Task: estimate the DFT (r2SCAN) result for HfCo4Ge6 (space group I-42m).
Answer: shortest Co–Ge bond length 2.29 Å and shortest Hf–Co bond length 2.79 Å

Q: What does r²SCAN+U give for KFeHBP2O9 (space group P-1)?
A: The elastic stiffness constant C44 is 50.1 GPa, the elastic stiffness constant C55 is 45.0 GPa, the elastic stiffness constant C66 is 46.3 GPa, the elastic stiffness constant C14 is -13.4 GPa, the elastic stiffness constant C15 is 1.6 GPa and the elastic stiffness constant C16 is -2.1 GPa.

Q: What does DFT (r2SCAN) give for LiIrB (space group Fddd)?
A: The density of states at the Fermi level with spin-orbit coupling is 0.09 per eV per atom and the cohesive energy Ec including the spin-orbit interaction is 5.28 eV per atom.

Q: What does DFT (r2SCAN) give for ZrTa2W (space group P4/mmm)?
A: The calculated band gap with SOC is 0.00 eV.

Task: estimate the DFT (r2SCAN) result for Y2FeIrGa4 (space group Amm2).
Answer: n(Ga 4s) per atom summed over filled states 1.1, centroid of the occupied Ga 4s PDOS (EF = 0) -6.79 eV, n(Ga 4p) per atom summed over filled states 2.3 and centroid of the occupied Ga 4p PDOS (EF = 0) -2.99 eV

Q: What does DFT (r2SCAN) give for LiSc2NbN4 (space group Fmm2)?
A: The conduction-band effective mass is 0.59 m_0.

Q: What does DFT (r2SCAN) give for BaAu11Si (space group C2/m)?
A: The ε1 at 633 nm is -12 and the ε2 at 633 nm is 16.

Q: What does DFT (r2SCAN) give for Nb2AuZn (space group P21/m)?
A: The electronic density of states at the Fermi level N(EF) is 0.82 per eV per atom.

Task: estimate the DFT (r2SCAN) result for V6Cr5Fe (space group Immm) (remark: metallic, and in good metals electrons carry most of the heat).
Answer: Pugh's ratio B/G 2.08, longitudinal sound velocity 5.59 km s⁻¹, transverse sound velocity 3.03 km s⁻¹, mean acoustic wave velocity 3.38 km s⁻¹, Debye temp. 432 K and κph,min 1.2 W m-1 K-1

Task: estimate the DFT (r2SCAN) result for Li2CuSbS4 (space group I-42m).
Answer: hole eff. mass (ab plane) 1.2 m_0 and hole mass parallel to the c-axis 2.5 m_0

Q: What does DFT (r2SCAN) give for BaCuScSeS2 (space group Cmcm)?
A: The mean Bader effective charge QB of Ba is 1.47 e, the mean Bader effective charge QB of Cu is 0.38 e, the mean Bader effective charge QB of Sc is 1.85 e, the mean Bader effective charge QB of Se is -1.15 e and the mean Bader effective charge QB of S is -1.27 e.

Q: What does DFT (r2SCAN) give for Sc3Ni2Ge3 (space group Cmcm)?
A: The n(Ge 4p) per atom summed over filled states is 3.3 and the centroid of the occupied Ge 4p PDOS (EF = 0) is -3.25 eV.

Q: What does DFT (r2SCAN) give for La2Rh2AuSi3 (space group Amm2)?
A: The ε2^inter(3 eV) is 13 and the ε2^inter(5 eV) is 9.3.

Q: What does DFT (r2SCAN) give for ScRuSn (space group P4/nmm)?
A: The n(Sn 5p) per atom summed over filled states is 3.0 and the centroid of the occupied Sn 5p PDOS (EF = 0) is -2.81 eV.

Task: estimate the DFT (r2SCAN) result for Ca2RhCu3Ge4 (space group P-4m2).
Answer: n(Rh 4d) per atom summed over filled states 8.5, centroid of the occupied Rh 4d PDOS (EF = 0) -2.83 eV, n(Cu 3d) per atom summed over filled states 9.7, centroid of the occupied Cu 3d PDOS (EF = 0) -3.61 eV, n(Ge 4s) per atom summed over filled states 1.6 and centroid of the occupied Ge 4s PDOS (EF = 0) -8.83 eV

Q: What does DFT (r2SCAN) give for Pd12GaBi3 (space group P4/mmm)?
A: The n(Pd 4d) per atom summed over filled states is 9.3, the centroid of the occupied Pd 4d PDOS (EF = 0) is -2.97 eV, the n(Ga 4s) per atom summed over filled states is 1.3, the centroid of the occupied Ga 4s PDOS (EF = 0) is -6.69 eV, the n(Ga 4p) per atom summed over filled states is 1.9 and the centroid of the occupied Ga 4p PDOS (EF = 0) is -4.14 eV.